With PET-OMAD-S (machine-learned potential), we obtain for VNbC2 in Fd-3m a shear modulus (VRH average) of 155.9 GPa, an E_Hill of 395.5 GPa, a highest Gamma-point phonon wavenumber of the calculated cell of 690.8 cm⁻¹, an energy relative to the ordered R3̄m structure of -0.216 meV atom⁻¹, a ν_VRH of 0.268 and a polycrystalline longitudinal sound velocity of 8.364 km s⁻¹.
Calculations on Ge₂HfPd₂Pt in P2/m (shear strain of +3.6% between the [100] and [010] directions) with PBE yield a ⟨d_NN⟩ of 2.638 Å, a smallest first-neighbour distance of palladium of 2.518 Å and a longest Pd bond length in the first coordination shell of 3.231 Å.
Calculations on Cu₂Ni₂Rh in I4/mmm with vdW-DF-C09 yield a mean density of states in a window of roughly ±0.2 eV centred on E_F of 1.440 states/eV per atom, a DOS spin polarization near E_F of -51.13 % and a maximum spin magnetic moment on a single atom of 0.517 Bohr magnetons.
With LDA, we obtain for tetragonal molybdenum monoboride ([110] axis strained uniaxially by +2%) a mean density of states in a window of roughly ±0.2 eV centred on E_F of 0.343 states/eV per atom.
With PBEsol, we obtain for HfO₈Ti₂V in P2 (+0.8% (010) biaxial strain) a volume per atom of 10.6 A^3/atom.
Calculations on Ag₂BaS₂ in P3̄m1 (+1.5% (101̄0) biaxial strain) with HSE06@PBE yield a calculated lowest direct bandgap of 1.895 eV.
With LDA, we obtain for AsGePZn in R3m a mean density of states in a window of roughly ±0.2 eV centred on E_F of 0.207 states/eV per atom and an average Fermi velocity of 4.712 10⁵ m/s.
With MACE-MPA-0 (machine-learned potential), we obtain for MnSe₄Y₂ in Fd3̄m a volume per atom of 28.3 A^3/atom.
Calculations on cubic silicon nitride with HSE06@PBE yield a calculated energy band gap of 4.67 eV. Experimentally, it has a band gap of 5.05 eV (γ, spinel, direct).
Calculations on AsGaInSb in R3m (+0.5% (0001) biaxial strain) with PBE yield a unit-cell parameter a of 4.409 Å, a cell length c of 21.42 Å, a density of 5.267 g/cm3, a ⟨d_NN⟩ of 2.594 Å, a smallest first-neighbour distance of indium of 2.695 Å and a longest In bond length in the first coordination shell of 2.872 Å.
Calculations on ordered Zr₀.₅Ti₀.₅N in P4/mmm ([001] axis strained uniaxially by -1%) with LDA yield a calculated energy band gap of 0.00 eV.
With PBE, we obtain for C₂SiZr in R3m (remark: doubtful) a hole effective mass m_h* harmonically averaged over directions of 0.819 m_e.